{"formula": "LiAlSi", "sg": "F-43m", "case": "Sb substituting for Si, 1 in 16", "xc": "r²SCAN+SOC", "computed gap between filled and empty levels [eV]": 0.000}
{"formula": "In₂NP", "sg": "P3m1, no. 156", "case": "substitutional Ge impurity at the In site (site 2 of 6), 1 in 18", "xc": "HSE06", "computed gap between filled and empty levels [eV]": 0.000}